Relaxed structures from a DFT study of interstitial He at the perfect 60° dislocation in Si (Fd-3m)

They can include metastable forms and reference structures, such as a clean host or a free molecule. Learned potentials proposed many of the starting structures, and made any amorphous part.

The defect in the dipole's cell (HeSi576, charge +2), relaxed in r2SCAN:
577
Lattice="18.2425 -18.9558 -1.0481 21.6862 18.9558 0.6063 0 0 15.3992" pbc="T T T"
Si 23.822 -0.407 -0.181
Si 25.964 0.434 -0.192
Si 17.625 -2.76 -0.067
Si 19.82 -16.202 0.008
Si 22.106 -15.403 0.02
Si 20.047 -6.724 0.046
Si 22.259 -5.929 0.047
Si 15.472 -3.596 -0.001
Si 22.101 -3.562 -0.036
Si 24.311 -2.744 -0.013
Si 15.475 -15.436 0.06
Si 15.634 -13.084 0.133
Si 22.273 -13.035 0.07
Si 17.84 -12.254 0.085
Si 24.547 -12.272 0.11
Si 17.889 -9.893 0.104
Si 24.593 -9.877 0.107
Si 20.101 -9.088 0.079
Si 13.498 -6.832 0.141
Si 26.842 -6.653 0.122
Si 15.642 -5.949 0.08
Si 29.094 -3.312 0.144
Si 11.298 -3.172 0.137
Si 13.539 -9.151 0.17
Si 26.85 -9.078 0.167
Si 29.095 -5.765 0.188
Si 11.34 -9.882 0.341
Si 31.537 -2.638 0.35
Si 10.893 -0.924 0.326
Si 32.228 -0.329 0.443
Si 9.129 -6.138 0.478
Si 38.795 -0.426 0.51
Si 34.501 0.392 0.514
Si 6.914 -6.782 0.605
Si 9.146 -3.854 0.591
Si 34.942 2.728 0.724
Si 4.996 -2.743 0.756
Si 30.792 3.84 0.89
Si 33.023 6.768 0.875
Si 5.437 -0.408 0.967
Si 7.71 0.314 1.036
Si 1.144 0.41 0.971
Si 30.808 6.124 1.002
Si 8.4 2.622 1.132
Si 28.597 9.869 1.139
Si 29.045 0.908 1.152
Si 28.638 3.156 1.34
Si 10.843 3.291 1.34
Si 10.841 5.743 1.296
Si 26.438 6.817 1.337
Si 13.087 9.055 1.316
Si 26.397 9.136 1.309
Si 24.303 13.069 1.348
Si 17.676 5.91 1.433
Si 24.296 5.932 1.399
Si 13.095 6.63 1.361
Si 19.889 6.706 1.433
Si 19.836 9.071 1.401
Si 15.343 9.858 1.374
Si 22.047 9.875 1.376
Si 22.097 12.237 1.395
Si 15.39 12.253 1.371
Si 17.664 13.017 1.412
Si 24.464 15.421 1.421
Si 15.623 2.725 1.495
Si 22.312 2.743 1.546
Si 17.834 3.544 1.516
Si 24.466 3.578 1.479
Si 17.834 15.386 1.462
Si 20.119 16.185 1.474
Si 13.976 -0.453 1.669
Si 20.539 -0.414 1.726
Si 16.117 0.389 1.66
Si 22.719 0.401 1.736
Si 27.184 -0.301 1.758
Si 18.752 -15.402 1.942
Si 18.751 -3.568 1.875
Si 25.543 -3.502 1.942
Si 14.374 -2.803 1.917
Si 20.939 -2.762 1.866
Si 16.516 -16.24 1.967
Si 18.928 -13.041 2.001
Si 21.167 -12.24 1.995
Si 21.219 -9.871 2.004
Si 16.795 -9.099 2.032
Si 23.458 -9.083 2.021
Si 16.736 -6.744 2.006
Si 23.42 -6.702 1.983
Si 18.922 -5.929 1.962
Si 25.654 -5.887 2.023
Si 12.36 -3.905 2.043
Si 27.786 -2.614 2.003
Si 14.574 -12.264 2.063
Si 14.611 -9.926 2.093
Si 27.974 -9.924 2.111
Si 30.228 -6.625 2.137
Si 12.436 -6.187 2.117
Si 32.518 -5.885 2.243
Si 10.237 -9.161 2.302
Si 32.639 -3.498 2.281
Si 34.987 -2.765 2.345
Si 31.168 0.706 2.265
Si 10.23 -6.862 2.365
Si 35.499 -0.433 2.437
Si 8.13 -2.946 2.547
Si 37.767 0.377 2.452
Si 5.866 -5.96 2.55
Si 5.944 -3.635 2.653
Si 33.951 3.613 2.664
Si 10.848 -0.892 2.771
Si 31.747 2.932 2.759
Si 34.054 5.942 2.774
Si 2.191 -0.397 2.897
Si 4.478 0.406 2.934
Si 8.57 -0.663 2.957
Si 4.953 2.744 2.994
Si 29.715 6.829 2.974
Si 29.697 9.13 3.037
Si 7.299 3.466 3.058
Si 7.42 5.857 3.092
Si 27.549 6.047 3.245
Si 9.709 6.598 3.197
Si 11.963 9.898 3.221
Si 25.308 9.936 3.225
Si 12.149 2.626 3.32
Si 14.286 5.874 3.306
Si 16.521 6.688 3.345
Si 23.191 6.724 3.321
Si 16.482 9.068 3.308
Si 23.136 9.08 3.296
Si 18.72 9.856 3.325
Si 18.774 12.225 3.334
Si 25.346 12.263 3.26
Si 21.014 13.027 3.33
Si 25.561 2.79 3.424
Si 14.398 3.493 3.384
Si 27.649 3.723 3.371
Si 21.006 5.914 3.365
Si 21.195 15.388 3.389
Si 23.437 16.22 3.371
Si 12.693 0.309 3.499
Si 18.994 2.746 3.464
Si 21.181 3.554 3.451
Si 17.221 -0.422 3.627
Si 19.389 0.398 3.623
Si 23.927 -0.394 3.684
Si 26.097 0.481 3.688
Si 15.482 -3.6 3.844
Si 22.107 -3.556 3.811
Si 11.22 -2.992 3.85
Si 17.632 -2.765 3.788
Si 24.324 -2.743 3.836
Si 19.82 -16.199 3.858
Si 15.46 -15.436 3.896
Si 22.102 -15.396 3.868
Si 22.271 -13.03 3.918
Si 17.839 -12.255 3.932
Si 20.101 -9.087 3.926
Si 20.049 -6.72 3.892
Si 15.641 -5.955 3.935
Si 22.264 -5.924 3.894
Si 15.628 -13.08 3.971
Si 24.545 -12.268 3.957
Si 17.889 -9.892 3.951
Si 24.592 -9.875 3.955
Si 13.543 -9.183 4.049
Si 26.849 -9.079 4.015
Si 13.511 -6.872 4.045
Si 26.838 -6.654 3.97
Si 29.089 -5.768 4.032
Si 29.079 -3.319 3.983
Si 11.337 -9.906 4.196
Si 31.504 -2.645 4.186
Si 32.057 -0.308 4.207
Si 9.138 -6.092 4.315
Si 34.401 0.404 4.324
Si 6.924 -6.755 4.446
Si 9.138 -3.796 4.416
Si 38.807 -0.432 4.365
Si 5.02 -2.744 4.623
Si 34.918 2.729 4.558
Si 33.013 6.742 4.733
Si 1.133 0.416 4.815
Si 30.799 3.783 4.764
Si 5.537 -0.42 4.857
Si 30.799 6.08 4.864
Si 7.88 0.293 4.973
Si 8.433 2.628 4.992
Si 28.599 9.894 4.981
Si 10.847 5.747 5.149
Si 26.424 6.861 5.13
Si 26.393 9.171 5.129
Si 10.858 3.298 5.199
Si 24.296 5.939 5.243
Si 13.098 6.633 5.21
Si 13.089 9.057 5.165
Si 15.345 9.855 5.224
Si 22.048 9.876 5.228
Si 15.393 12.247 5.221
Si 22.099 12.238 5.248
Si 24.309 13.065 5.209
Si 15.612 2.725 5.342
Si 28.716 2.98 5.327
Si 24.455 3.583 5.335
Si 17.673 5.907 5.285
Si 19.887 6.703 5.286
Si 19.836 9.07 5.253
Si 17.666 13.012 5.262
Si 17.84 15.379 5.31
Si 24.478 15.42 5.285
Si 20.121 16.182 5.321
Si 22.304 2.749 5.39
Si 17.83 3.538 5.367
Si 13.844 -0.499 5.493
Si 16.012 0.377 5.496
Si 20.552 -0.414 5.557
Si 22.72 0.406 5.553
Si 18.756 -3.571 5.727
Si 20.942 -2.763 5.714
Si 27.25 -0.326 5.683
Si 16.504 -16.236 5.808
Si 18.746 -15.405 5.79
Si 21.164 -12.243 5.845
Si 23.415 -6.707 5.833
Si 18.931 -5.93 5.813
Si 12.288 -3.736 5.806
Si 25.537 -3.513 5.794
Si 14.377 -2.807 5.755
Si 18.924 -13.043 5.85
Si 14.592 -12.276 5.919
Si 21.216 -9.874 5.854
Si 16.801 -9.096 5.883
Si 23.455 -9.088 5.871
Si 16.746 -6.741 5.857
Si 12.388 -6.06 5.932
Si 25.65 -5.895 5.874
Si 27.785 -2.647 5.86
Si 14.629 -9.949 5.952
Si 27.974 -9.92 5.96
Si 30.228 -6.622 5.983
Si 10.24 -9.142 6.142
Si 32.518 -5.88 6.086
Si 32.649 -3.49 6.11
Si 10.222 -6.841 6.204
Si 34.99 -2.76 6.185
Si 35.463 -0.422 6.246
Si 31.369 0.654 6.223
Si 37.749 0.381 6.282
Si 5.884 -5.956 6.406
Si 8.191 -2.946 6.422
Si 29.091 0.883 6.411
Si 5.988 -3.627 6.516
Si 33.995 3.623 6.527
Si 31.808 2.936 6.633
Si 34.072 5.949 6.629
Si 2.171 -0.393 6.729
Si 4.438 0.418 6.744
Si 4.951 2.749 6.835
Si 29.705 6.853 6.811
Si 8.77 -0.721 6.914
Si 7.298 3.481 6.898
Si 7.418 5.867 6.937
Si 29.7 9.151 6.875
Si 9.708 6.604 7.045
Si 27.573 3.898 7.129
Si 27.499 6.178 7.059
Si 23.142 9.082 7.147
Si 11.964 9.901 7.069
Si 25.326 9.912 7.086
Si 25.364 12.249 7.117
Si 12.152 2.595 7.179
Si 14.395 3.484 7.237
Si 14.282 5.868 7.158
Si 21.014 5.912 7.216
Si 16.517 6.684 7.196
Si 23.2 6.727 7.172
Si 16.479 9.065 7.159
Si 18.717 9.854 7.176
Si 18.77 12.223 7.186
Si 21.009 13.024 7.18
Si 21.185 15.386 7.239
Si 23.422 16.224 7.215
Si 18.997 2.745 7.313
Si 25.564 2.785 7.262
Si 21.185 3.551 7.304
Si 17.22 -0.417 7.443
Si 12.755 0.283 7.421
Si 23.826 -0.405 7.52
Si 19.4 0.398 7.453
Si 25.97 0.435 7.515
Si 17.626 -2.76 7.632
Si 19.82 -16.202 7.707
Si 22.105 -15.404 7.719
Si 20.047 -6.724 7.745
Si 22.26 -5.929 7.745
Si 15.473 -3.595 7.698
Si 22.099 -3.563 7.66
Si 24.308 -2.744 7.68
Si 15.477 -15.435 7.758
Si 15.635 -13.083 7.831
Si 22.272 -13.036 7.769
Si 17.841 -12.253 7.784
Si 24.546 -12.273 7.81
Si 17.89 -9.892 7.803
Si 24.592 -9.879 7.806
Si 20.101 -9.088 7.778
Si 13.499 -6.831 7.84
Si 26.839 -6.658 7.82
Si 15.642 -5.948 7.779
Si 29.087 -3.328 7.835
Si 11.299 -3.172 7.837
Si 13.541 -9.149 7.869
Si 26.848 -9.081 7.866
Si 29.092 -5.773 7.883
Si 11.341 -9.879 8.04
Si 31.55 -2.652 8.028
Si 10.893 -0.924 8.026
Si 32.232 -0.328 8.14
Si 9.13 -6.138 8.177
Si 38.794 -0.427 8.21
Si 34.503 0.393 8.213
Si 6.914 -6.782 8.305
Si 9.146 -3.855 8.29
Si 34.945 2.729 8.422
Si 4.996 -2.743 8.456
Si 30.79 3.852 8.586
Si 33.025 6.772 8.574
Si 5.436 -0.408 8.667
Si 7.71 0.314 8.736
Si 1.143 0.41 8.671
Si 30.808 6.134 8.699
Si 8.4 2.622 8.831
Si 28.597 9.869 8.838
Si 29.053 0.94 8.856
Si 28.632 3.178 9.04
Si 10.842 3.291 9.04
Si 10.841 5.743 8.995
Si 26.438 6.819 9.038
Si 13.086 9.056 9.014
Si 26.397 9.137 9.009
Si 24.303 13.069 9.048
Si 17.676 5.911 9.133
Si 24.296 5.933 9.099
Si 13.094 6.632 9.059
Si 19.889 6.706 9.133
Si 19.836 9.071 9.101
Si 15.342 9.858 9.074
Si 22.047 9.876 9.076
Si 22.097 12.237 9.095
Si 15.388 12.253 9.071
Si 17.663 13.017 9.111
Si 24.463 15.42 9.121
Si 15.623 2.726 9.194
Si 22.312 2.743 9.246
Si 17.834 3.545 9.216
Si 24.466 3.579 9.179
Si 17.831 15.386 9.162
Si 20.117 16.185 9.174
Si 13.976 -0.453 9.369
Si 20.539 -0.414 9.425
Si 16.117 0.389 9.36
Si 22.719 0.401 9.436
Si 27.202 -0.308 9.457
Si 18.752 -15.403 9.641
Si 18.752 -3.567 9.574
Si 25.521 -3.513 9.638
Si 14.375 -2.803 9.616
Si 20.94 -2.762 9.565
Si 16.516 -16.241 9.666
Si 18.927 -13.042 9.7
Si 21.166 -12.242 9.694
Si 21.218 -9.873 9.703
Si 16.798 -9.096 9.732
Si 23.455 -9.087 9.721
Si 16.738 -6.742 9.706
Si 23.415 -6.708 9.682
Si 18.924 -5.928 9.662
Si 25.649 -5.896 9.721
Si 12.361 -3.905 9.743
Si 27.757 -2.648 9.703
Si 14.581 -12.256 9.763
Si 14.614 -9.921 9.792
Si 27.973 -9.926 9.81
Si 30.225 -6.629 9.836
Si 12.436 -6.186 9.816
Si 32.515 -5.885 9.943
He 30.066 -1.48 9.939
Si 10.237 -9.161 10.002
Si 32.633 -3.498 9.983
Si 34.982 -2.765 10.046
Si 31.201 0.768 9.959
Si 10.23 -6.862 10.065
Si 35.498 -0.433 10.137
Si 8.13 -2.946 10.247
Si 37.766 0.377 10.152
Si 5.867 -5.961 10.25
Si 5.944 -3.636 10.352
Si 33.969 3.629 10.362
Si 10.848 -0.892 10.471
Si 31.765 2.975 10.46
Si 34.062 5.954 10.473
Si 2.191 -0.397 10.597
Si 4.477 0.406 10.634
Si 8.57 -0.664 10.657
Si 4.953 2.743 10.693
Si 29.715 6.83 10.675
Si 29.697 9.131 10.737
Si 7.299 3.466 10.758
Si 7.419 5.856 10.792
Si 27.548 6.051 10.947
Si 9.708 6.596 10.896
Si 11.962 9.896 10.92
Si 25.308 9.936 10.926
Si 12.149 2.626 11.02
Si 14.286 5.875 11.005
Si 16.521 6.689 11.045
Si 23.191 6.725 11.021
Si 16.481 9.069 11.008
Si 23.136 9.081 10.996
Si 18.72 9.856 11.025
Si 18.773 12.226 11.034
Si 25.346 12.262 10.961
Si 21.013 13.027 11.029
Si 25.562 2.787 11.123
Si 14.398 3.494 11.083
Si 27.646 3.728 11.074
Si 21.006 5.914 11.065
Si 21.193 15.389 11.09
Si 23.436 16.22 11.071
Si 12.693 0.309 11.198
Si 18.994 2.746 11.163
Si 21.18 3.554 11.15
Si 17.221 -0.422 11.327
Si 19.388 0.398 11.322
Si 23.929 -0.395 11.382
Si 26.101 0.478 11.381
Si 15.483 -3.6 11.544
Si 22.104 -3.557 11.512
Si 11.22 -2.992 11.549
Si 17.634 -2.765 11.488
Si 24.32 -2.745 11.538
Si 19.819 -16.199 11.558
Si 15.461 -15.436 11.597
Si 22.101 -15.397 11.568
Si 22.27 -13.032 11.618
Si 17.839 -12.255 11.632
Si 20.101 -9.088 11.626
Si 20.049 -6.721 11.592
Si 15.641 -5.955 11.635
Si 22.263 -5.926 11.594
Si 15.629 -13.08 11.671
Si 24.543 -12.271 11.657
Si 17.889 -9.892 11.651
Si 24.589 -9.88 11.655
Si 13.544 -9.182 11.749
Si 26.844 -9.086 11.715
Si 13.512 -6.871 11.745
Si 26.83 -6.665 11.671
Si 29.082 -5.793 11.74
Si 29.058 -3.361 11.701
Si 11.338 -9.905 11.897
Si 31.501 -2.657 11.904
Si 32.055 -0.3 11.9
Si 9.139 -6.093 12.015
Si 34.399 0.405 12.024
Si 6.925 -6.756 12.146
Si 9.139 -3.796 12.115
Si 38.806 -0.432 12.065
Si 5.02 -2.744 12.322
Si 34.919 2.73 12.258
Si 33.015 6.744 12.433
Si 1.132 0.415 12.515
Si 30.8 3.789 12.47
Si 5.537 -0.42 12.557
Si 30.799 6.085 12.566
Si 7.88 0.293 12.673
Si 8.433 2.628 12.692
Si 28.6 9.893 12.682
Si 10.847 5.747 12.849
Si 26.424 6.86 12.834
Si 26.393 9.17 12.831
Si 10.858 3.299 12.898
Si 24.297 5.938 12.943
Si 13.098 6.634 12.91
Si 13.088 9.057 12.865
Si 15.344 9.857 12.925
Si 22.048 9.876 12.927
Si 15.391 12.249 12.922
Si 22.099 12.238 12.948
Si 24.309 13.065 12.909
Si 15.612 2.725 13.042
Si 28.718 2.975 13.025
Si 24.455 3.582 13.033
Si 17.673 5.907 12.985
Si 19.887 6.703 12.986
Si 19.836 9.07 12.952
Si 17.665 13.013 12.961
Si 17.836 15.379 13.011
Si 24.478 15.42 12.984
Si 20.118 16.182 13.022
Si 22.304 2.748 13.089
Si 17.83 3.538 13.067
Si 13.843 -0.499 13.193
Si 16.012 0.377 13.195
Si 20.551 -0.415 13.255
Si 22.719 0.405 13.25
Si 18.756 -3.571 13.427
Si 20.942 -2.763 13.416
Si 27.248 -0.331 13.378
Si 16.503 -16.236 13.509
Si 18.746 -15.405 13.491
Si 21.164 -12.244 13.546
Si 23.414 -6.709 13.534
Si 18.931 -5.931 13.513
Si 12.288 -3.737 13.506
Si 25.533 -3.515 13.498
Si 14.377 -2.807 13.454
Si 18.924 -13.044 13.551
Si 14.592 -12.276 13.619
Si 21.216 -9.874 13.554
Si 16.801 -9.097 13.583
Si 23.454 -9.089 13.571
Si 16.745 -6.741 13.557
Si 12.387 -6.061 13.632
Si 25.649 -5.898 13.576
Si 27.779 -2.652 13.568
Si 14.629 -9.95 13.652
Si 27.974 -9.921 13.66
Si 30.229 -6.626 13.69
Si 10.24 -9.143 13.842
Si 32.517 -5.876 13.789
Si 32.645 -3.484 13.828
Si 10.222 -6.842 13.904
Si 34.989 -2.759 13.888
Si 35.461 -0.421 13.946
Si 31.371 0.652 13.921
Si 37.748 0.381 13.983
Si 5.884 -5.956 14.106
Si 8.191 -2.946 14.121
Si 29.092 0.874 14.106
Si 5.988 -3.627 14.216
Si 33.996 3.623 14.227
Si 31.81 2.933 14.334
Si 34.072 5.948 14.329
Si 2.171 -0.393 14.428
Si 4.438 0.418 14.444
Si 4.951 2.749 14.535
Si 29.706 6.851 14.515
Si 8.77 -0.721 14.614
Si 7.298 3.481 14.598
Si 7.418 5.866 14.637
Si 29.7 9.149 14.577
Si 9.708 6.603 14.745
Si 27.577 3.889 14.832
Si 27.501 6.171 14.761
Si 23.142 9.082 14.846
Si 11.964 9.898 14.773
Si 25.326 9.912 14.787
Si 25.364 12.249 14.816
Si 12.152 2.595 14.879
Si 14.395 3.484 14.937
Si 14.282 5.868 14.858
Si 21.014 5.912 14.916
Si 16.517 6.684 14.896
Si 23.2 6.727 14.871
Si 16.479 9.065 14.859
Si 18.717 9.854 14.875
Si 18.77 12.223 14.885
Si 21.009 13.024 14.879
Si 21.186 15.386 14.938
Si 23.422 16.224 14.914
Si 18.997 2.745 15.013
Si 25.564 2.784 14.96
Si 21.185 3.55 15.003
Si 17.22 -0.418 15.142
Si 12.755 0.283 15.121
Si 19.4 0.397 15.152
